Simulation summary

Au₃Pt in I4/mmm, element: Pt by r2SCAN => mean screening shift of Pt 4f7/2 0.44 eV
L12 PtPd₃, element: Pt by r2SCAN => mean screening shift of Pt 4f7/2 0.05 eV
Ag₃Pt in Pm3̄m, element: Pt by r2SCAN => mean screening shift of Pt 4f7/2 0.65 eV